Relaxed structures from a DFT study of AlCl3 adsorbed on Al-terminated γ-TiAl(110) precovered with 7.3 Br per nm²

They can include metastable forms and reference structures, such as a clean host or a free molecule. Learned potentials proposed many of the starting structures, and made any amorphous part.

A slab (Al49Br10Cl3Ti36), relaxed in rev-vdW-DF2 with the first 48 atoms held:
98
Lattice="12.1905 0 0 -4.0635 11.2331 0 0 0 27.5" pbc="T T F"
Al 0 1.404 6
Al 4.064 1.404 6
Al 8.127 1.404 6
Al 0 4.212 6
Al 4.064 4.212 6
Al 8.127 4.212 6
Al 0 7.021 6
Al 4.064 7.021 6
Al 8.127 7.021 6
Al 0 9.829 6
Al 4.064 9.829 6
Al 8.127 9.829 6
Ti 2.032 0 7.404
Ti 6.095 0 7.404
Ti 10.159 0 7.404
Ti 2.032 2.808 7.404
Ti 6.095 2.808 7.404
Ti 10.159 2.808 7.404
Ti -2.032 5.617 7.404
Ti 2.032 5.617 7.404
Ti 6.095 5.617 7.404
Ti -2.032 8.425 7.404
Ti 2.032 8.425 7.404
Ti 6.095 8.425 7.404
Al 0 1.404 8.808
Al 4.064 1.404 8.808
Al 8.127 1.404 8.808
Al 0 4.212 8.808
Al 4.064 4.212 8.808
Al 8.127 4.212 8.808
Al 0 7.021 8.808
Al 4.064 7.021 8.808
Al 8.127 7.021 8.808
Al 0 9.829 8.808
Al 4.064 9.829 8.808
Al 8.127 9.829 8.808
Ti 2.032 0 10.212
Ti 6.095 0 10.212
Ti 10.159 0 10.212
Ti 2.032 2.808 10.212
Ti 6.095 2.808 10.212
Ti 10.159 2.808 10.212
Ti -2.032 5.617 10.212
Ti 2.032 5.617 10.212
Ti 6.095 5.617 10.212
Ti -2.032 8.425 10.212
Ti 2.032 8.425 10.212
Ti 6.095 8.425 10.212
Al 8.147 1.387 11.56
Al 8.13 4.238 11.552
Al 0.017 7.039 11.646
Al 4.067 6.999 11.607
Al 8.091 7.068 11.578
Al 4.072 9.815 11.597
Al 0.009 1.423 11.692
Al 4.059 1.35 11.722
Al 0.022 4.233 11.699
Al 4.051 4.172 11.664
Al 0 9.821 11.725
Al 8.096 9.858 11.66
Ti 6.185 2.763 12.894
Ti 10.126 2.862 12.948
Ti 10.037 5.74 12.933
Ti 10.101 0.031 13.032
Ti 6.11 5.609 12.951
Ti -2.12 8.442 13.014
Ti 6.048 8.419 12.984
Ti 2.059 2.762 13.103
Ti 2.098 5.655 13.06
Ti 2.156 8.396 13.092
Ti -2.115 11.19 13.089
Ti 2.161 11.188 13.071
Al 8.111 4.253 14.347
Al 8.171 1.441 14.402
Al 4.247 6.99 14.447
Al 7.916 7.014 14.39
Al 0.019 7.169 14.373
Al 4.191 9.817 14.493
Al -0.731 4.254 14.748
Al 4.951 1.403 14.842
Al 4.941 4.217 14.776
Al 7.292 9.811 14.851
Al 11.206 1.446 14.955
Br 2.469 1.269 15.263
Br 1.907 4.388 15.255
Br -2.399 9.469 15.325
Al 1.477 9.886 15.382
Br 8.322 2.95 16.508
Br -0.711 5.947 16.579
Br 4.819 3.073 16.944
Cl 8.041 6.543 16.92
Br 3.63 10.429 16.852
Br -0.393 1.865 17.188
Br 4.358 6.883 17.226
Cl 6.93 9.701 17.299
Br 0.282 9.522 17.359
Al 6.461 7.646 17.952
Cl 6.588 7.497 20.033

A slab (Al49Br10Cl3Ti36), relaxed in rev-vdW-DF2 with the first 48 atoms held:
98
Lattice="12.1905 0 0 -4.0635 11.2331 0 0 0 27.5" pbc="T T F"
Al 0 1.404 6
Al 4.064 1.404 6
Al 8.127 1.404 6
Al 0 4.212 6
Al 4.064 4.212 6
Al 8.127 4.212 6
Al 0 7.021 6
Al 4.064 7.021 6
Al 8.127 7.021 6
Al 0 9.829 6
Al 4.064 9.829 6
Al 8.127 9.829 6
Ti 2.032 0 7.404
Ti 6.095 0 7.404
Ti 10.159 0 7.404
Ti 2.032 2.808 7.404
Ti 6.095 2.808 7.404
Ti 10.159 2.808 7.404
Ti -2.032 5.617 7.404
Ti 2.032 5.617 7.404
Ti 6.095 5.617 7.404
Ti -2.032 8.425 7.404
Ti 2.032 8.425 7.404
Ti 6.095 8.425 7.404
Al 0 1.404 8.808
Al 4.064 1.404 8.808
Al 8.127 1.404 8.808
Al 0 4.212 8.808
Al 4.064 4.212 8.808
Al 8.127 4.212 8.808
Al 0 7.021 8.808
Al 4.064 7.021 8.808
Al 8.127 7.021 8.808
Al 0 9.829 8.808
Al 4.064 9.829 8.808
Al 8.127 9.829 8.808
Ti 2.032 0 10.212
Ti 6.095 0 10.212
Ti 10.159 0 10.212
Ti 2.032 2.808 10.212
Ti 6.095 2.808 10.212
Ti 10.159 2.808 10.212
Ti -2.032 5.617 10.212
Ti 2.032 5.617 10.212
Ti 6.095 5.617 10.212
Ti -2.032 8.425 10.212
Ti 2.032 8.425 10.212
Ti 6.095 8.425 10.212
Al 4.063 1.369 11.641
Al 8.111 1.459 11.56
Al 0.033 4.18 11.631
Al 4.063 4.193 11.614
Al 8.112 4.26 11.62
Al 4.029 6.996 11.6
Al 4.036 9.822 11.554
Al 0.034 1.395 11.672
Al 0.052 6.99 11.679
Al 8.139 7.05 11.673
Al -0.002 9.818 11.675
Al 8.139 9.813 11.706
Ti 10.02 0.013 12.852
Ti 6.098 2.84 12.948
Ti -1.996 5.588 12.94
Ti 6.12 0.038 12.969
Ti 6.027 5.715 13.004
Ti -1.962 8.348 13.048
Ti 2.07 8.431 12.988
Ti 5.986 8.424 13.031
Ti 2.204 2.704 13.139
Ti 9.958 2.868 13.145
Ti -1.994 11.186 13.131
Ti 2.118 5.462 13.163
Al -0.018 4.036 14.294
Al 8.068 1.333 14.413
Al -0.356 1.361 14.358
Al 7.823 4.452 14.368
Al 4.025 9.802 14.353
Al 4.311 4.211 14.482
Al 3.975 7.021 14.459
Al 0.755 7.12 14.799
Al 7.196 9.858 14.857
Al 1.047 9.865 14.981
Al 5.182 1.484 15.085
Br -1.677 6.599 15.239
Br -2.473 9.64 15.199
Br 2.591 1.436 15.372
Al 6.678 7.09 15.351
Al 1.984 4.96 15.827
Br 9.099 3.176 16.006
Br 4.096 10.907 16.513
Br 11.573 0.367 16.69
Cl 0.219 3.766 16.686
Br 4.606 7.468 16.833
Cl 3.705 4.246 16.957
Cl 1.275 6.758 17.064
Br 0.317 9.915 17.192
Br 5.826 1.98 17.279
Br 7.934 6.681 17.295

A slab (Al49Br10Cl3Ti36), relaxed in rev-vdW-DF2 with the first 48 atoms held:
98
Lattice="12.1905 0 0 -4.0635 11.2331 0 0 0 27.5" pbc="T T F"
Al 0 1.404 6
Al 4.064 1.404 6
Al 8.127 1.404 6
Al 0 4.212 6
Al 4.064 4.212 6
Al 8.127 4.212 6
Al 0 7.021 6
Al 4.064 7.021 6
Al 8.127 7.021 6
Al 0 9.829 6
Al 4.064 9.829 6
Al 8.127 9.829 6
Ti 2.032 0 7.404
Ti 6.095 0 7.404
Ti 10.159 0 7.404
Ti 2.032 2.808 7.404
Ti 6.095 2.808 7.404
Ti 10.159 2.808 7.404
Ti -2.032 5.617 7.404
Ti 2.032 5.617 7.404
Ti 6.095 5.617 7.404
Ti -2.032 8.425 7.404
Ti 2.032 8.425 7.404
Ti 6.095 8.425 7.404
Al 0 1.404 8.808
Al 4.064 1.404 8.808
Al 8.127 1.404 8.808
Al 0 4.212 8.808
Al 4.064 4.212 8.808
Al 8.127 4.212 8.808
Al 0 7.021 8.808
Al 4.064 7.021 8.808
Al 8.127 7.021 8.808
Al 0 9.829 8.808
Al 4.064 9.829 8.808
Al 8.127 9.829 8.808
Ti 2.032 0 10.212
Ti 6.095 0 10.212
Ti 10.159 0 10.212
Ti 2.032 2.808 10.212
Ti 6.095 2.808 10.212
Ti 10.159 2.808 10.212
Ti -2.032 5.617 10.212
Ti 2.032 5.617 10.212
Ti 6.095 5.617 10.212
Ti -2.032 8.425 10.212
Ti 2.032 8.425 10.212
Ti 6.095 8.425 10.212
Al 8.144 1.405 11.578
Al 8.13 4.228 11.566
Al 0.017 7.043 11.614
Al 4.063 6.987 11.603
Al 8.097 7.075 11.577
Al 4.07 9.822 11.581
Al 0.013 1.424 11.711
Al 4.053 1.368 11.71
Al 0.013 4.211 11.694
Al 4.051 4.167 11.66
Al 0.003 9.828 11.703
Al 8.114 9.86 11.669
Ti 6.192 2.782 12.94
Ti 6.07 5.609 12.921
Ti 10.091 5.747 12.887
Ti 10.134 0.024 12.992
Ti 10.08 2.858 13.035
Ti 2.067 5.618 13.004
Ti 2.132 8.375 13.013
Ti 6.036 8.438 12.989
Ti -2.084 8.452 13.032
Ti 2.11 11.198 13.013
Ti 2.077 2.772 13.141
Ti -2.073 11.202 13.107
Al 0.06 7.09 14.345
Al 8.144 1.431 14.439
Al 8.12 4.243 14.39
Al 7.897 7.052 14.356
Al 4.119 9.822 14.427
Al 4.355 7.02 14.593
Al -0.771 4.317 14.728
Al 4.86 4.199 14.786
Al 4.942 1.372 14.867
Al 11.268 1.443 14.9
Al 7.338 9.805 14.852
Al 1.152 9.753 15.076
Br 2.342 1.295 15.334
Br 2.268 4.458 15.261
Br -2.278 9.414 15.366
Br 7.993 5.659 16.501
Br 8.098 0.12 16.595
Br -0.469 5.827 16.645
Br 5.107 2.854 16.935
Br 4.126 6.989 16.94
Cl 6.992 9.389 17.213
Br 0.743 9.574 17.335
Br 11.439 1.845 17.392
Al 7.706 10.989 18.61
Cl -2.408 10.802 18.869
Cl 6.402 11.037 20.246

A slab (Al49Br10Cl3Ti36), relaxed in rev-vdW-DF2 with the first 48 atoms held:
98
Lattice="12.1905 0 0 -4.0635 11.2331 0 0 0 27.5" pbc="T T F"
Al 0 1.404 6
Al 4.064 1.404 6
Al 8.127 1.404 6
Al 0 4.212 6
Al 4.064 4.212 6
Al 8.127 4.212 6
Al 0 7.021 6
Al 4.064 7.021 6
Al 8.127 7.021 6
Al 0 9.829 6
Al 4.064 9.829 6
Al 8.127 9.829 6
Ti 2.032 0 7.404
Ti 6.095 0 7.404
Ti 10.159 0 7.404
Ti 2.032 2.808 7.404
Ti 6.095 2.808 7.404
Ti 10.159 2.808 7.404
Ti -2.032 5.617 7.404
Ti 2.032 5.617 7.404
Ti 6.095 5.617 7.404
Ti -2.032 8.425 7.404
Ti 2.032 8.425 7.404
Ti 6.095 8.425 7.404
Al 0 1.404 8.808
Al 4.064 1.404 8.808
Al 8.127 1.404 8.808
Al 0 4.212 8.808
Al 4.064 4.212 8.808
Al 8.127 4.212 8.808
Al 0 7.021 8.808
Al 4.064 7.021 8.808
Al 8.127 7.021 8.808
Al 0 9.829 8.808
Al 4.064 9.829 8.808
Al 8.127 9.829 8.808
Ti 2.032 0 10.212
Ti 6.095 0 10.212
Ti 10.159 0 10.212
Ti 2.032 2.808 10.212
Ti 6.095 2.808 10.212
Ti 10.159 2.808 10.212
Ti -2.032 5.617 10.212
Ti 2.032 5.617 10.212
Ti 6.095 5.617 10.212
Ti -2.032 8.425 10.212
Ti 2.032 8.425 10.212
Ti 6.095 8.425 10.212
Al 8.133 1.381 11.619
Al 8.152 4.18 11.557
Al 4.043 6.987 11.62
Al -0.034 7.055 11.649
Al 8.14 7.056 11.555
Al 4.072 9.804 11.617
Al 8.097 9.85 11.599
Al -0.003 1.419 11.65
Al 4.091 1.418 11.727
Al -0.005 4.191 11.67
Al 4.036 4.229 11.734
Al 0 9.859 11.693
Ti 6.28 5.606 12.897
Ti 10.103 5.607 12.9
Ti -2.111 11.223 12.944
Ti 2.031 2.802 13.044
Ti 2.018 8.418 13.023
Ti -2.093 8.489 13.016
Ti 6.19 0.004 13.094
Ti 10.119 2.752 13.059
Ti 6.209 2.856 13.074
Ti 1.846 5.687 13.115
Ti 6.163 8.397 13.078
Ti 6.095 11.226 13.064
Al 4.261 6.938 14.236
Al 8.203 7.031 14.277
Al 4.1 9.78 14.338
Al 8.098 9.904 14.327
Al 8.29 4.258 14.392
Al 8.099 1.424 14.486
Al -0.827 4.197 14.847
Al -0.964 6.934 14.87
Al 4.881 1.714 14.95
Br 2.398 1.155 15.175
Br 1.741 4.187 15.252
Br 1.498 7.395 15.341
Al -1.369 9.571 15.278
Al 10.812 1.448 15.391
Al 5.73 4.247 15.438
Br 1.185 10.594 15.588
Al 6.116 8.532 15.706
Cl 4.418 5.947 16.384
Cl 4.213 9.336 16.707
Br 7.703 4.772 16.836
Br 8.621 1.406 16.877
Br -1.039 5.551 16.993
Br 4.851 2.612 17.251
Br -0.122 1.452 17.364
Cl 7.357 8.261 17.415
Br -1.571 9.629 17.576

A slab (Al49Br10Cl3Ti36), relaxed in rev-vdW-DF2 with the first 48 atoms held:
98
Lattice="12.1905 0 0 -4.0635 11.2331 0 0 0 27.5" pbc="T T F"
Al 0 1.404 6
Al 4.064 1.404 6
Al 8.127 1.404 6
Al 0 4.212 6
Al 4.064 4.212 6
Al 8.127 4.212 6
Al 0 7.021 6
Al 4.064 7.021 6
Al 8.127 7.021 6
Al 0 9.829 6
Al 4.064 9.829 6
Al 8.127 9.829 6
Ti 2.032 0 7.404
Ti 6.095 0 7.404
Ti 10.159 0 7.404
Ti 2.032 2.808 7.404
Ti 6.095 2.808 7.404
Ti 10.159 2.808 7.404
Ti -2.032 5.617 7.404
Ti 2.032 5.617 7.404
Ti 6.095 5.617 7.404
Ti -2.032 8.425 7.404
Ti 2.032 8.425 7.404
Ti 6.095 8.425 7.404
Al 0 1.404 8.808
Al 4.064 1.404 8.808
Al 8.127 1.404 8.808
Al 0 4.212 8.808
Al 4.064 4.212 8.808
Al 8.127 4.212 8.808
Al 0 7.021 8.808
Al 4.064 7.021 8.808
Al 8.127 7.021 8.808
Al 0 9.829 8.808
Al 4.064 9.829 8.808
Al 8.127 9.829 8.808
Ti 2.032 0 10.212
Ti 6.095 0 10.212
Ti 10.159 0 10.212
Ti 2.032 2.808 10.212
Ti 6.095 2.808 10.212
Ti 10.159 2.808 10.212
Ti -2.032 5.617 10.212
Ti 2.032 5.617 10.212
Ti 6.095 5.617 10.212
Ti -2.032 8.425 10.212
Ti 2.032 8.425 10.212
Ti 6.095 8.425 10.212
Al 8.146 1.434 11.578
Al 4.052 4.166 11.625
Al 8.138 4.226 11.585
Al 0.006 7.012 11.645
Al 4.066 7 11.569
Al 8.108 7.045 11.583
Al 4.071 9.837 11.565
Al 8.114 9.856 11.648
Al 4.054 1.358 11.693
Al 0.014 1.454 11.712
Al 0.014 4.221 11.737
Al 0 9.818 11.719
Ti 10.121 0.062 12.948
Ti 6.157 2.793 12.933
Ti 6.025 5.605 12.919
Ti 6.008 8.416 12.948
Ti 2.138 5.63 12.969
Ti 10.072 5.693 12.977
Ti -2.113 8.433 13.041
Ti 2.168 8.401 13.004
Ti 2.126 11.223 13
Ti 2.112 2.785 13.117
Ti 10.072 2.889 13.146
Ti -2.089 11.208 13.094
Al 7.849 7.037 14.349
Al 0.157 7.178 14.314
Al 8.122 1.433 14.447
Al 7.981 4.265 14.403
Al 4.13 9.834 14.409
Al 7.609 9.803 14.438
Al 4.336 7.037 14.595
Al 4.724 4.207 14.731
Al 11.341 1.328 14.899
Al 4.948 1.383 14.861
Al 1.17 9.785 15.055
Br 2.175 4.453 15.224
Br 2.359 1.278 15.306
Al 10.7 4.03 15.41
Br -2.326 9.344 15.455
Br 7.804 5.856 16.548
Br -0.546 6.089 16.463
Br 8.145 0.057 16.585
Br 5.074 2.885 16.906
Br 4.069 7.089 16.935
Br 11.757 0.474 17.335
Br 0.652 9.716 17.315
Cl 9.901 3.443 17.638
Cl 1.151 3.505 18.583
Al -0.638 2.407 18.752
Cl 10.816 1.827 20.619

A slab (Al49Br10Cl3Ti36), relaxed in rev-vdW-DF2 with the first 48 atoms held:
98
Lattice="12.1905 0 0 -4.0635 11.2331 0 0 0 25" pbc="T T F"
Al 0 1.404 6
Al 4.064 1.404 6
Al 8.127 1.404 6
Al 0 4.212 6
Al 4.064 4.212 6
Al 8.127 4.212 6
Al 0 7.021 6
Al 4.064 7.021 6
Al 8.127 7.021 6
Al 0 9.829 6
Al 4.064 9.829 6
Al 8.127 9.829 6
Ti 2.032 0 7.404
Ti 6.095 0 7.404
Ti 10.159 0 7.404
Ti 2.032 2.808 7.404
Ti 6.095 2.808 7.404
Ti 10.159 2.808 7.404
Ti -2.032 5.617 7.404
Ti 2.032 5.617 7.404
Ti 6.095 5.617 7.404
Ti -2.032 8.425 7.404
Ti 2.032 8.425 7.404
Ti 6.095 8.425 7.404
Al 0 1.404 8.808
Al 4.064 1.404 8.808
Al 8.127 1.404 8.808
Al 0 4.212 8.808
Al 4.064 4.212 8.808
Al 8.127 4.212 8.808
Al 0 7.021 8.808
Al 4.064 7.021 8.808
Al 8.127 7.021 8.808
Al 0 9.829 8.808
Al 4.064 9.829 8.808
Al 8.127 9.829 8.808
Ti 2.032 0 10.212
Ti 6.095 0 10.212
Ti 10.159 0 10.212
Ti 2.032 2.808 10.212
Ti 6.095 2.808 10.212
Ti 10.159 2.808 10.212
Ti -2.032 5.617 10.212
Ti 2.032 5.617 10.212
Ti 6.095 5.617 10.212
Ti -2.032 8.425 10.212
Ti 2.032 8.425 10.212
Ti 6.095 8.425 10.212
Al 4.063 9.824 11.549
Al 8.135 1.43 11.593
Al 4.092 4.182 11.645
Al 8.117 4.2 11.602
Al 4.071 6.983 11.578
Al 8.143 7.052 11.613
Al 8.154 9.858 11.648
Al 4.062 1.371 11.666
Al -0.031 1.466 11.68
Al -0.026 4.232 11.661
Al -0.018 7.011 11.701
Al -0.017 9.836 11.7
Ti 10.093 0.029 12.889
Ti 2.114 8.418 12.924
Ti 6.118 8.429 12.888
Ti 6.146 2.712 13.01
Ti 2.073 2.838 12.969
Ti 6.13 5.615 12.959
Ti 9.991 5.629 13.035
Ti 1.964 0.087 13.058
Ti -2.049 8.465 13.078
Ti 2.109 11.209 13.055
Ti 2.167 5.551 13.164
Ti 10.03 2.916 13.265
Al 4.158 9.83 14.333
Al -0.011 4.315 14.363
Al 4.209 7.025 14.381
Al 0.431 7.092 14.441
Al 8.188 1.362 14.471
Al 4.548 4.09 14.491
Al 7.917 4.25 14.506
Al 11.502 1.329 14.737
Al 7.47 9.793 14.651
Al 7.184 7.04 14.912
Al 1.128 9.774 15.051
Br -1.989 9.956 15.209
Al 5.476 1.35 15.342
Br 1.744 1.867 15.269
Br -1.916 6.847 15.265
Br 3.106 5.126 16.113
Al 10.107 3.258 16.233
Br 4.206 8.514 16.454
Cl -0.167 4.548 16.687
Br 7.617 0.822 16.816
Cl 8.152 4.297 16.827
Br 7.326 10.984 16.758
Br 7.509 7.47 17.19
Br 0.663 8.888 17.179
Br 4.337 1.809 17.336
Cl 10.319 2.373 18.207

A slab (Al48Br10Ti36), relaxed in rev-vdW-DF2 with the first 48 atoms held:
94
Lattice="12.1905 0 0 -4.0635 11.2331 0 0 0 27.5" pbc="T T F"
Al 0 1.404 6
Al 4.064 1.404 6
Al 8.127 1.404 6
Al 0 4.212 6
Al 4.064 4.212 6
Al 8.127 4.212 6
Al 0 7.021 6
Al 4.064 7.021 6
Al 8.127 7.021 6
Al 0 9.829 6
Al 4.064 9.829 6
Al 8.127 9.829 6
Ti 2.032 0 7.404
Ti 6.095 0 7.404
Ti 10.159 0 7.404
Ti 2.032 2.808 7.404
Ti 6.095 2.808 7.404
Ti 10.159 2.808 7.404
Ti -2.032 5.617 7.404
Ti 2.032 5.617 7.404
Ti 6.095 5.617 7.404
Ti -2.032 8.425 7.404
Ti 2.032 8.425 7.404
Ti 6.095 8.425 7.404
Al 0 1.404 8.808
Al 4.064 1.404 8.808
Al 8.127 1.404 8.808
Al 0 4.212 8.808
Al 4.064 4.212 8.808
Al 8.127 4.212 8.808
Al 0 7.021 8.808
Al 4.064 7.021 8.808
Al 8.127 7.021 8.808
Al 0 9.829 8.808
Al 4.064 9.829 8.808
Al 8.127 9.829 8.808
Ti 2.032 0 10.212
Ti 6.095 0 10.212
Ti 10.159 0 10.212
Ti 2.032 2.808 10.212
Ti 6.095 2.808 10.212
Ti 10.159 2.808 10.212
Ti -2.032 5.617 10.212
Ti 2.032 5.617 10.212
Ti 6.095 5.617 10.212
Ti -2.032 8.425 10.212
Ti 2.032 8.425 10.212
Ti 6.095 8.425 10.212
Al 8.137 1.412 11.573
Al 4.053 4.167 11.646
Al 8.128 4.231 11.573
Al 0.014 7.035 11.631
Al 4.06 6.983 11.594
Al 8.105 7.079 11.586
Al 4.065 9.82 11.578
Al 0.008 1.436 11.699
Al 4.071 1.368 11.676
Al 0.01 4.211 11.71
Al 0.006 9.811 11.703
Al 8.115 9.856 11.674
Ti 6.178 2.782 12.937
Ti 6.055 5.606 12.924
Ti 10.083 5.763 12.902
Ti 10.114 0.057 12.982
Ti 2.088 5.589 13.018
Ti 2.135 8.35 13.015
Ti 6.019 8.42 12.975
Ti -2.045 11.23 13.017
Ti 2.106 11.19 12.999
Ti 2.107 2.748 13.118
Ti 10.066 2.855 13.059
Ti -2.095 8.474 13.164
Al 8.11 1.423 14.439
Al 8.098 4.24 14.399
Al 7.872 7.04 14.373
Al 0.065 7.064 14.371
Al 4.096 9.806 14.428
Al 7.603 9.862 14.515
Al 4.311 7.009 14.585
Al 4.905 1.358 14.832
Al 4.798 4.178 14.76
Al -0.927 4.298 14.844
Al 11.132 1.442 15.038
Al 1.068 9.75 15.02
Br 2.351 1.123 15.287
Br 2.228 4.35 15.259
Br -2.551 9.136 15.733
Br 7.951 5.641 16.516
Br 8.163 0.004 16.574
Br -0.452 5.81 16.695
Br 5.076 2.817 16.911
Br 4.135 6.994 16.936
Br 11.602 1.597 17.309
Br 0.606 9.7 17.288
